Simulation summary

orthorhombic Y6Sn5 (space group Ibam, No. 72) by r²SCAN -> plasma frequency 1.55 eV, rms Fermi velocity 2.09 ×10⁵ m/s, resistivity times mean free path 48.9 ×10⁻¹⁶ Ω m², lowest plasma frequency 1.33 eV, highest plasma frequency 1.65 eV, resistivity times mean free path along best axis 45.4 ×10⁻¹⁶ Ω m²
monoclinic Y2Sc3Si4 (space group P2_1/c, No. 14) by r²SCAN -> field gradient Vzz (Y) 3.75 ×10²¹ V/m², field gradient's asymmetry (Y) 0.39
tetragonal ScZr2Al (space group P4/mmm, No. 123) by r²SCAN -> field gradient Vzz (Sc) 0.17 ×10²¹ V/m², field gradient's asymmetry (Sc) 0.00, quadrupole coupling size (Sc) 0.921 MHz, highest NQR line (Sc) 0.197 MHz, field gradient Vzz (Zr) -3.40 ×10²¹ V/m², field gradient's asymmetry (Zr) 0.83
orthorhombic Sr3Zn3Al8 (space group Immm, No. 71) by r²SCAN -> permittivity at 633 nm (ε1) -6.0, permittivity at 633 nm (ε2) 29
B2 LaMg by r²SCAN -> mean Bader charge (La) 0.64 e, mean Bader charge (Mg) -0.64 e
hexagonal WRu5 (space group P-62m, No. 189) by r²SCAN -> volume 13.9 Å³ per atom
Cu3NbTe2S2 (space group Cmm2) by r²SCAN -> electrons per atom (filled shells, Cu 3d) 9.7, band centre from the valence band top (filled shells, Cu 3d) -2.46 eV, electrons per atom (filled shells, Nb 4d) 4.3, band centre from the valence band top (filled shells, Nb 4d) -3.30 eV, electrons per atom (filled shells, Te 5s) 1.8, band centre from the valence band top (filled shells, Te 5s) -11.33 eV
cubic ZrMn4Al (space group F-43m, No. 216) by r²SCAN -> reflectance (450 nm) 54 %, reflectance (550 nm) 61 %, reflectance (633 nm) 64 %, reflectance (650 nm) 64 %
monoclinic In3Ga2Sn2 (space group C2/m, No. 12) by r²SCAN -> volume 24.9 Å³ per atom
monoclinic C4H18B12 (space group C2/c, No. 15) by r2SCAN+rVV10 -> nearest neighbours (C–H) 1.09 Å, nearest neighbours (H–B) 1.18 Å, nearest neighbours (C–C) 1.52 Å
orthorhombic Ba3Pt2Sn7 (space group Cmmm, No. 65) by r²SCAN -> interband ε2 (0.5 eV) 53, interband ε2 (0.75 eV) 35, interband ε2 (1 eV) 33, interband ε2 (1.25 eV) 27, interband ε2 (1.5 eV) 25, interband ε2 (2 eV) 17
rhombohedral K2CaHgCl6 (space group R3, No. 146) by r2SCAN+rVV10 -> nearest neighbours (Hg–Cl) 2.64 Å, nearest neighbours (Ca–Cl) 2.69 Å, nearest neighbours (K–Cl) 3.08 Å
rhombohedral Rb8I3BrCl4 (space group R-3m, No. 166) by r2SCAN with spin–orbit coupling -> valence spin splitting 0.00 meV, valence spin splitting coefficient α 0.00 eV Å, conduction spin splitting 0.00 meV, conduction spin splitting coefficient α 0.00 eV Å
monoclinic CaGaGe (space group C2/m, No. 12) by r²SCAN -> field gradient Vzz (Ca) 0.53 ×10²¹ V/m², field gradient's asymmetry (Ca) 0.73, quadrupole coupling size (Ca) 0.527 MHz, highest NQR line (Ca) 0.106 MHz, field gradient Vzz (Ga) -3.85 ×10²¹ V/m², field gradient's asymmetry (Ga) 0.71
triclinic C24H24N2O2 (space group P-1, No. 2) by r2SCAN+rVV10 -> hole mass (at 6° from a) 1.4 m_e, hole mass (at 2° from b) 9.2 m_e
hexagonal Mg7Zr (space group P-6m2, No. 187) by r²SCAN -> colour CIELAB (L*) 84, colour CIELAB (a*) 3, colour CIELAB (b*) -1, colour CIELAB (C*) 4
orthorhombic Hf2ZrCo4Si4 (space group Immm, No. 71) by r²SCAN -> nearest neighbours (Co–Si) 2.32 Å, nearest neighbours (Hf–Si) 2.71 Å, nearest neighbours (Zr–Si) 2.72 Å
V2Pd6Au (space group C2/m) by r²SCAN -> shear modulus 68.4 GPa, Young's modulus 181 GPa, Poisson ratio 0.33, density 11.6 g/cm³, hydrostatic bulk modulus 173 GPa, universal anisotropy index 1.1
Mg2Pd3Cu (space group P4/mmm) by r²SCAN -> states at the Fermi level 0.29 per eV per atom
W2Ni5Ir2 (space group P-1), 193Ir Mössbauer spectrum by r²SCAN -> isomer shift against Ir metal (Ir) 1.12 mm/s
tinaksite (K2NaCa2TiSi7O19(OH)) by r2SCAN with spin–orbit coupling -> valence spin splitting 0.00 meV, valence spin splitting coefficient α 0.00 eV Å, conduction spin splitting 0.00 meV, conduction spin splitting coefficient α 0.00 eV Å
KYSnSe4 (space group P21) by r2SCAN+rVV10 -> mean Bader charge (K) 0.84 e, mean Bader charge (Y) 1.98 e, mean Bader charge (Sn) 1.23 e, mean Bader charge (Se) -1.01 e
La2Pt4GaSi3 (space group P-4m2) by r²SCAN -> volume 18.6 Å³ per atom
hexagonal ScVC2 (space group P6_3/mmc, No. 194) by r²SCAN -> reflectance (450 nm) 37 %, reflectance (550 nm) 37 %, reflectance (633 nm) 41 %, reflectance (650 nm) 42 %